Simulation summary

At the r²SCAN level, YAgGe$_2$ (space group P4/mmm) shows an interband ε2 (0.5 eV) of 81, an interband ε2 (0.75 eV) of 85, an interband ε2 (1 eV) of 46, an interband ε2 (1.25 eV) of 30, an interband ε2 (1.5 eV) of 23 and an interband ε2 (2 eV) of 17.

According to r²SCAN, CaMgCu$_2$ (space group R$\bar{3}$m) has a colour CIELAB (L*) of 88, a colour CIELAB (a*) of -2, a colour CIELAB (b*) of 7 and a colour CIELAB (C*) of 8.

At the r²SCAN level, PbCl2-type SrF$_2$ shows a hole mass (along b) of 4.2 m_e, a hole mass (along c) of 4.6 m_e and a hole mass (along a) of 6.8 m_e.

According to r²SCAN+rVV10, CuInSn$_2$Se$_5$ (space group Cmc2$_1$) has a states at the Fermi level of 0.38 per eV per atom.

According to r²SCAN, Mg$_5$ZnIn$_8$ (space group I$\bar{4}$) has a field gradient Vzz (Zn) of 2.40 ×10²¹ V/m², a field gradient's asymmetry (Zn) of 0.00, a quadrupole coupling size (Zn) of 7.09 MHz and a highest NQR line (Zn) of 2.13 MHz.

According to r²SCAN, LiHfAl6 (space group P4/mmm) has a computed band gap with spin-orbit coupling of 0.00 eV.

At the r²SCAN level, CrPd$_5$S (space group P4/mmm) shows a net moment of 0.0 μB per atom.

According to r²SCAN+rVV10, NiAlTe (space group R3m) has a mean Bader charge (Ni) of -1.26 e, a mean Bader charge (Al) of 1.93 e and a mean Bader charge (Te) of -0.67 e.

According to r²SCAN shifted to the HSE06 gap, Sc$_{11}$Nb$_3$O$_{24}$ (space group P1) has an onset of direct absorption at 1 per μm of 4.78 eV, a computed onset above band gap of 0.26 eV, an onset of direct absorption at 10 per μm of 5.09 eV, a direct absorption at 589 nm of 0.00 per μm and an efficiency of an ideal solar cell 0.5 μm thick by direct absorption of 0.0 %.

At the r²SCAN+U level, MnNb$_3$O$_6$ (space group C2/m) shows a shear modulus of 83.7 GPa, a Young's modulus of 220 GPa, a Poisson ratio of 0.31, a density of 6.03 g/cm³, a hydrostatic bulk modulus of 193 GPa and a universal anisotropy index of 0.63.

According to r²SCAN, YZrCu$_4$Si$_4$ (space group P4/mmm) has a states at the Fermi level of 0.22 per eV per atom.

At the r²SCAN + SOC level, Sr$_3$AlO$_4$F (space group I4/mcm) shows a valence spin splitting of 0.00 meV, a valence spin splitting coefficient α of 0.00 eV Å, a conduction spin splitting of 0.00 meV and a conduction spin splitting coefficient α of 0.00 eV Å.

According to r²SCAN, SrTi$_4$(AsO$_4$)$_6$ (space group R$\bar{3}$) has an electron mass (in the ab plane) of 7.2 m_e and an electron mass (along c) of 28 m_e.

At the r²SCAN level, LiCN (space group Pnma) shows a bulk modulus of 8 GPa.

At the r²SCAN+rVV10 level, TlPdUSe$_3$ (space group Cmcm) shows a hole mass (along a) of 1.6 m_e, a hole mass (along b) of 2.6 m_e and a hole mass (along c) of 3.9 m_e.

According to r²SCAN, LaPd$_4$CuSn$_2$ (space group R$\bar{3}$m) has a states at Fermi level with spin-orbit coupling of 0.52 per eV per atom.

According to r²SCAN, Sc$_4$FeCo$_3$ (space group I4/mmm) has a log moment slope with log volume of 1.60 and a hydrostatic bulk modulus of 94.5 GPa.

At the r²SCAN+rVV10 level, SrBiCuTe$_3$ (space group P2$_1$/m) shows a mean Bader charge (Sr) of 1.47 e, a mean Bader charge (Bi) of 0.90 e, a mean Bader charge (Cu) of 0.14 e and a mean Bader charge (Te) of -0.84 e.

At the r²SCAN level, Sr$_2$Ag$_4$InAl$_3$ (space group P$\bar{4}$m2) shows a reflectance (450 nm) of 65 %, a reflectance (550 nm) of 74 %, a reflectance (633 nm) of 73 % and a reflectance (650 nm) of 74 %.

At the r²SCAN level, La2Ru2Al (space group Immm) shows a volume of 22 Å³ per atom.

At the r²SCAN level, Rb2Li2SrF7 (space group C2/m) shows a volume of 14 Å³ per atom.

According to r²SCAN, ZnGeAs2 (space group P-4m2) has a bulk over shear modulus of 1.62, a longitudinal sound speed of 4.90 km/s, a transverse sound speed of 2.85 km/s, a mean sound speed of 3.16 km/s, a Debye temperature of 333 K and a minimum lattice thermal conductivity of 0.74 W/(m K). In the lab, ZnGeAs2 (I-42d) shows a transverse speed of sound of 2.73 km/s and a Debye temperature of 263 K (from elastic constants).

According to r²SCAN, WMnRh$_6$ (space group P4/mmm) has an energy of formation of -0.3 eV per atom.

At the r²SCAN level, ScZr2Sb (space group Cmcm) shows a mean Bader charge (Sc) of 1.44 e, a mean Bader charge (Zr) of 0.27 e and a mean Bader charge (Sb) of -1.98 e.

At the HSE06 level, FeH$_{10}$C$_8$O$_{12}$ (space group P$\bar{1}$) shows a sizes of the largest moments within atomic spheres (Fe) of 3.50 μB.

At the r²SCAN+rVV10 level, CaCuScTe3 (space group Cmcm) shows a hole mass (along a) of 0.36 m_e, a hole mass (along c) of 0.36 m_e and a hole mass (along b) of 1.2 m_e.

According to r²SCAN+U, NiGa(BO$_3$)$_2$ (space group P$\bar{1}$) has an energy above hull of 60 meV/atom and a density of 4.81 g/cm³.

At the HSE06 level, Rb2MnF5 (space group P4/mmm) shows a computed least direct gap of 4.11 eV.

According to r²SCAN+U, MnAl$_2$WO$_8$ (space group Cmmm) has a mean electron mass of 0.94 electron masses.

According to HSE06, Hg2GaCl (space group P21/m) has a computed band gap of 0.0 eV.

According to r²SCAN shifted to the HSE06 gap, Na$_3$CeSm$_2$S$_6$ (space group C2/m) has a refractive index at long wavelengths of 2.07, an electronic permittivity of 4.27, a refractive index at 589 nm of 2.13, a birefringence at long wavelengths of 0.104, a birefringence at 589 nm of 0.119 and a Abbe number of 23.

According to r²SCAN+rVV10 shifted to the HSE06 gap, monoclinic CeSe2Cl2 (space group C2/m) has a computed onset above band gap of 0.16 eV, an onset of direct absorption at 10 per μm of 1.61 eV, a direct absorption at 589 nm of 27 per μm and an efficiency of an ideal solar cell 0.5 μm thick by direct absorption of 28.5 %.